First-principles data

Li1 O4 Pr1 Ti1 (P4/nmm)
functional: the study of doping limits (r²SCAN, against HSE06's band edges)
n-type doping limit below the conduction-band bottom: -0.85 eV
p-type doping limit above the valence-band top: 1.05 eV